DFT results

Task: estimate the HSE06 on r2SCAN geometries result for an O atom (bonded to 3 In and 1 Zn at 2.05 to 2.33 Å) in amorphous InGaZnO4 of low density (5.24 g/cm³) (defect-free, quenched sample 6) (remark: such values missed their lab check; a learned potential made the glass; the sign means little, as η is near 1).
Answer: ¹⁷O NMR quadrupolar coupling parameter C_Q 2.67 MHz

Task: estimate the DFT-r2SCAN result for an O atom (bonded to 3 In and 1 Ga; 2.52 Å from the defect) at an O vacancy holding one H (charge -1; as H on metal; the missing O was bonded to 4 In; nearest metals In at 1.8 Å, In at 2.0 Å, In at 2.6 Å, In at 2.8 Å and In at 3.4 Å) in In-Ga-Zn oxide (amorphous, 4:1:1 metal atomic ratio) (remark: such values missed their lab check; a learned potential made the glass; it may ionize in a larger cell; metals trap two of the electrons, and in HSE06 such forms are almost never as stable as charge +1).
Answer: ¹⁷O NMR quadrupolar coupling parameter C_Q -1.87 MHz and EFG asymmetry parameter η 0.58

Task: estimate the HSE06 on r2SCAN geometries result for an O atom (bonded to 2 In and 2 Ga; 3.58 Å from the defect) at an O vacancy holding two H (charge +2; as one H on metal and a hydroxyl; the missing O was bonded to 1 In and 2 Ga; nearest metals In at 2.0 Å, Ga at 2.2 Å, Ga at 2.2 Å, Ga at 3.2 Å and In at 3.3 Å) in amorphous In-Ga-O with In:Ga = 1:1 (remark: such values missed their lab check; a learned potential made the glass; the structure isn't a minimum in HSE06).
Answer: ¹⁷O NMR quadrupolar coupling parameter C_Q 4.21 MHz

Q: What does LAK on r2SCAN geometries give for an O atom (bonded to 1 Ga and 3 Zn; 2.73 Å from the defect) at an O vacancy holding one H (charge -1; as H on metal; the missing O was bonded to 1 In and 2 Zn; nearest metals Zn at 1.6 Å, Zn at 1.9 Å, In at 2.0 Å, Zn at 3.0 Å and Zn at 3.1 Å) in In-Ga-Zn oxide (amorphous, 1:1:2 metal atomic ratio) (remark: such values missed their lab check; a learned potential made the glass; it may ionize in a larger cell; metals trap two of the electrons, and in HSE06 such forms are almost never as stable as charge +1)?
A: The ¹⁷O NMR quadrupolar coupling parameter C_Q is 2.74 MHz.

Q: What does HSE06 on r2SCAN geometries give for an O atom (bonded to 4 Ga; to 3 Ga without the defect; 3.70 Å from the defect) at an O vacancy holding two H (charge +2; as one H on metal and a hydroxyl; the missing O was bonded to 3 Ga; nearest metals Ga at 1.8 Å, Ga at 1.9 Å, Ga at 2.2 Å, Ga at 2.8 Å and Ga at 2.9 Å) in amorphous-phase Ga2O3 (remark: such values missed their lab check; a learned potential made the glass)?
A: The ¹⁷O NMR quadrupolar coupling parameter C_Q is -3.27 MHz.

Task: estimate the HSE06 on r2SCAN geometries result for an O atom (bonded to 3 Ga; 3.53 Å from the defect) at interstitial H (charge +1; as a hydroxyl; nearest metals Ga at 2.3 Å, Ga at 2.4 Å, Ga at 2.5 Å, Ga at 2.5 Å and Ga at 3.1 Å) in amorphous Ga-Zn-O with Ga:Zn = 5:1 (remark: such values missed their lab check; a learned potential made the glass).
Answer: ¹⁷O NMR quadrupolar coupling parameter C_Q -5.03 MHz

Q: What does HSE06 on r2SCAN geometries give for an O atom (bonded to 3 In and 1 Ga; 2.51 Å from the defect) at interstitial H (charge -1; as H on metal; nearest metals Ga at 1.6 Å, Ga at 2.1 Å, Ga at 3.1 Å, In at 3.2 Å and In at 3.2 Å) in In-Ga-Zn oxide (amorphous, 3:1:1 metal atomic ratio) (remark: such values missed their lab check; a learned potential made the glass; usually not the lowest form at this charge; the sign means little, as η is near 1)?
A: The ¹⁷O NMR quadrupolar coupling parameter C_Q is 1.64 MHz.

Q: What does LAK on r2SCAN geometries give for an O atom (bonded to 3 In; 3.94 Å from the defect) at interstitial H (charge +1; as a hydroxyl; nearest metals Zn at 2.3 Å, In at 2.6 Å, In at 2.6 Å, Zn at 2.6 Å and In at 3.0 Å) in In-Ga-Zn oxide (amorphous, 4:2:3 metal atomic ratio) (remark: such values missed their lab check; a learned potential made the glass; the structure isn't a minimum in HSE06; includes a lasting rearrangement of the glass)?
A: The ¹⁷O NMR quadrupolar coupling parameter C_Q is 3.43 MHz.

Task: estimate the HSE06 on r2SCAN geometries result for an O atom (bonded to 4 Zn; 3.24 Å from the defect) at an O vacancy (charge 0; the missing O was bonded to 4 Zn; nearest metals Zn at 1.7 Å, Zn at 1.8 Å, Zn at 2.0 Å, Zn at 2.1 Å and Zn at 2.8 Å) in In-Ga-Zn oxide (amorphous, 1:1:4 metal atomic ratio) (remark: such values missed their lab check; a learned potential made the glass).
Answer: ¹⁷O NMR quadrupolar coupling parameter C_Q -1.46 MHz

Task: estimate the DFT-r2SCAN result for an O atom (bonded to 1 Ga and 2 Zn; 3.42 Å from the defect) at an O vacancy (charge +2; the missing O was bonded to 3 In and 1 Zn; nearest metals In at 2.4 Å, In at 2.5 Å, Zn at 2.7 Å, In at 2.9 Å and Zn at 3.1 Å) in In-Ga-Zn oxide (amorphous, 5:1:6 metal atomic ratio) (remark: such values missed their lab check; a learned potential made the glass).
Answer: ¹⁷O NMR quadrupolar coupling parameter C_Q 3.68 MHz and EFG asymmetry parameter η 0.49

Q: What does LAK on r2SCAN geometries give for an O atom (bonded to 2 In and 1 Ga; 3.27 Å from the defect) at an O vacancy (charge +2; the missing O was bonded to 3 In and 1 Zn; nearest metals Zn at 1.9 Å, In at 1.9 Å, In at 2.6 Å, In at 2.9 Å and In at 3.0 Å) in In-Ga-Zn oxide (amorphous, 3:1:2 metal atomic ratio) (remark: such values missed their lab check; a learned potential made the glass)?
A: The ¹⁷O NMR quadrupolar coupling parameter C_Q is 3.38 MHz.

Q: What does HSE06 on r2SCAN geometries give for an O atom (bonded to 2 In and 1 Zn; 3.32 Å from the defect) at an O vacancy holding one H (charge -1; as H on metal; the missing O was bonded to 3 In; nearest metals In at 2.0 Å, In at 2.0 Å, In at 2.2 Å, In at 3.3 Å and In at 3.8 Å) in amorphous In-Zn oxide (In:Zn = 2:1) (remark: such values missed their lab check; a learned potential made the glass; the structure isn't a minimum in HSE06; it may ionize in a larger cell; metals trap two of the electrons, and in HSE06 such forms are almost never as stable as charge +1; includes a lasting rearrangement of the glass)?
A: The ¹⁷O NMR quadrupolar coupling parameter C_Q is 4.18 MHz.